DFT results

LuSc₃H₄O₄Se₄ (Cm, monoclinic) | B3PW91 | computed band gap 2.88 eV
In3B3P5As (P3m1), Ga substituting for B (next to 3 As and 1 P), 1 in 9 | AM05 (remark: doubtful: it includes the strain energy of another functional's geometry) | substitution energy -1.20 eV
Bi2Sb2Te3 (R-3m), (11-20) surface, 6.6 Å film | LDA | computed band gap 0.00 eV
La3AuAg3 (Imm2), (100) surface, 7.4 Å film | optPBE-vdW | work function 3.29 eV
In₅GaN₆ (Cm, monoclinic), neutral nitrogen vacancy (site 1 of 6), cell size N_atoms = 36 | HSE06 | computed widest gap near the Fermi level 1.723 eV | computed gap between filled and empty levels 0.000 eV
Sc3IrO (R-3c) | SevenNet-0 (machine-learned potential) | volume 15.4 Å³ per atom
Zr₂ZnAl (Amm2, orthorhombic), (010) facet, 5.0 Å slab | HSE12s | work function 3.28 eV
In₅AlPSb₅ (P1, triclinic), neutral interstitial oxygen atom, 36-atom cell, chemical potentials of the pure elements | r2SCAN | formation energy -2.32 eV